1. MgZnSe2 [R3m], +1.5% uniaxial strain along [0001]: PET-OMAD-S+D3(BJ) (machine-learned potential) energy relative to the unstrained cell 1.260 meV/atom, uniaxial stress, positive in tension 1.159 GPa
2. CoCuGeSi [Pmc2_1, no. 26], under uniaxial strain of -2.4% in the [010] direction: PET-OMat-S (machine-learned potential) energy relative to the unstrained cell 2.070 meV/atom, uniaxial stress, positive in tension -2.022 GPa
3. rutile VO2 [P4_2/mnm, no. 136], biaxially strained by +1.2% in the (110) plane: PET-OMat-S (machine-learned potential) (remark: doubtful: it relaxed to a cell whose proportions differ from the given one's by over 8%) energy relative to the unstrained cell 4.768 meV/atom, mean in-plane stress, positive in tension 6.051 GPa
4. ordered Si0.5Ge0.5 [R-3m, no. 166], under uniaxial strain of -2% in the [11-20] direction: Tersoff (force field) energy relative to the unstrained cell 3.859 meV/atom, uniaxial stress, positive in tension -2.871 GPa
5. ordered ZnS0.5Se0.5 [P-4m2, no. 115], biaxially strained by +2% in the (001) plane: DFT-LDA energy relative to the unstrained cell 4.120 meV/atom, mean in-plane stress, positive in tension 1.772 GPa
6. TiNbO4 [Pmma, no. 51], under uniaxial strain of -2.25% in the [010] direction, other dimensions fixed: DFT (r2SCAN) energy relative to the unstrained cell 5.068 meV/atom, uniaxial stress, positive in tension -3.742 GPa
7. ordered Ge2.5Si0.5N4 [F-43m, no. 216], biaxially strained by -3% in the (001) plane: PET-MAD-S 1.6+D3(BJ) (machine-learned potential) energy relative to the unstrained cell 27.16 meV/atom, mean in-plane stress, positive in tension -16.09 GPa
8. In3GaN2As2 [P-4m2, no. 115], +2% biaxial strain in (100), no Poisson relaxation: MACE-MPA-0 (machine-learned potential) energy relative to the unstrained cell 8.141 meV/atom, mean in-plane stress, positive in tension 3.054 GPa
9. Mo2SSe2Te [Pm, no. 6], under uniaxial strain of -3% in the [010] direction: rev-vdW-DF2 energy relative to the unstrained cell 10.55 meV/atom, uniaxial stress, positive in tension -5.434 GPa
10. MgAlSe2I [P2/m], +1.8% shear strain between [001] and [010]: DFT (PBEsol) energy relative to the unstrained cell 0.309 meV/atom, shear stress 0.204 GPa
11. GdB12 [Fm-3m, no. 225], under uniaxial strain of +2% in the [110] direction: MACE-MPA-0 (machine-learned potential) energy relative to the unstrained cell 3.581 meV/atom, uniaxial stress, positive in tension 6.971 GPa
12. 4H-SiC [P6_3mc, no. 186], +2.4% biaxial strain in (0001), no Poisson relaxation: GFN1-xTB (tight binding) energy relative to the unstrained cell 20.11 meV/atom, mean in-plane stress, positive in tension 11.29 GPa
13. ordered In0.5Ga1.5O3 [Cm, no. 8], under uniaxial strain of -2% in the [001] direction: DFT (PBE) energy relative to the unstrained cell 1.680 meV/atom, uniaxial stress, positive in tension -2.250 GPa
14. HfZr2NbO8 [P-4m2, no. 115], biaxially strained by -0.75% in the (001) plane: PET-OMAD-S (machine-learned potential) energy relative to the unstrained cell 2.273 meV/atom, mean in-plane stress, positive in tension -4.500 GPa
15. FeCoSn2 [P6/mmm], +2.4% biaxial strain in the (0001) plane: MACE-MPA-0 (machine-learned potential) energy relative to the unstrained cell 16.19 meV/atom, mean in-plane stress, positive in tension 5.835 GPa
16. Sn3GeSi2N8 [Pm, no. 6], biaxially strained by -0.75% in the (001) plane: DFT (PBE) energy relative to the unstrained cell 1.228 meV/atom, mean in-plane stress, positive in tension -1.742 GPa
17. NaMgAs [P4/nmm, no. 129], under uniaxial strain of -1.5% in the [100] direction, other dimensions fixed: PET-OMat-S+D3(BJ) (machine-learned potential) energy relative to the unstrained cell 1.268 meV/atom, uniaxial stress, positive in tension -1.244 GPa
18. brookite TiO2 [Pbca], +3% uniaxial strain along [010], other dimensions held: PET-OMAD-S+D3(BJ) (machine-learned potential) energy relative to the unstrained cell 8.443 meV/atom, uniaxial stress, positive in tension 8.596 GPa
19. Ta2WMo3C6 [Cm, no. 8], under uniaxial strain of +4.5% in the [001] direction, other dimensions fixed: PET-OMat-S (machine-learned potential) energy relative to the unstrained cell 28.40 meV/atom, uniaxial stress, positive in tension 16.89 GPa
20. Ga3AlAs4 [I-42m], +3% uniaxial strain along [100]: MACE-MPA-0 (machine-learned potential) energy relative to the unstrained cell 3.443 meV/atom, uniaxial stress, positive in tension 1.565 GPa
21. Cs [Im-3m, no. 229], biaxially strained by +3% in the (111) plane: DFT (PBEsol) (remark: doubtful) energy relative to the unstrained cell 0.809 meV/atom
22. MoPt2Si3 [Pmc2_1, no. 26], under uniaxial strain of -2.25% in the [001] direction: PET-OMat-S (machine-learned potential) energy relative to the unstrained cell 5.564 meV/atom, uniaxial stress, positive in tension -5.483 GPa
23. ZnSnPAs [Pmm2, no. 25], under uniaxial strain of +1% in the [010] direction, other dimensions fixed: rev-vdW-DF2 energy relative to the unstrained cell 0.911 meV/atom, uniaxial stress, positive in tension 1.105 GPa
24. GaAs, biaxially strained by -1% in the (110) plane: CHGNet 0.3.0 (machine-learned potential) energy relative to the unstrained cell 0.472 meV/atom, mean in-plane stress, positive in tension -0.310 GPa
25. MgAl [R-3m, no. 166], under uniaxial strain of -2% in the [1-100] direction: PET-OMat-S (machine-learned potential) energy relative to the unstrained cell 1.941 meV/atom, uniaxial stress, positive in tension -1.645 GPa
26. InGa2AlSb4 [R3m, no. 160], under uniaxial strain of -1.5% in the [0001] direction: SevenNet-0 (machine-learned potential) energy relative to the unstrained cell 0.999 meV/atom, uniaxial stress, positive in tension -0.665 GPa
27. ordered Ga0.5Al1.5O3 [R3, no. 146], under uniaxial strain of -2% in the [0001] direction: WC (remark: doubtful: it includes the strain energy of another functional's geometry) energy relative to the unstrained cell 1.957 meV/atom
28. K3Ca2SbO6 [Fddd, no. 70], under uniaxial strain of -1.2% in the [010] direction: DFT (PBEsol) energy relative to the unstrained cell 0.958 meV/atom, uniaxial stress, positive in tension -1.575 GPa
29. zinc-blende ZnS, biaxially strained by +0.5% in the (001) plane: DFT (PBE) energy relative to the unstrained cell 0.272 meV/atom, mean in-plane stress, positive in tension 0.454 GPa
30. ordered Sn0.875Si0.125 [P3m1, no. 156], biaxially strained by +1.5% in the (0001) plane: AM05 energy relative to the unstrained cell 4.111 meV/atom, mean in-plane stress, positive in tension 1.371 GPa
31. CoPtPdMn [Pmmm, no. 47], under uniaxial strain of -0.8% in the [010] direction: MACE-MPA-0 (machine-learned potential) energy relative to the unstrained cell 0.427 meV/atom, uniaxial stress, positive in tension -1.190 GPa
32. zinc-blende AlP, biaxially strained by +0.75% in the (001) plane: DFT (r2SCAN) energy relative to the unstrained cell 0.862 meV/atom, mean in-plane stress, positive in tension 1.013 GPa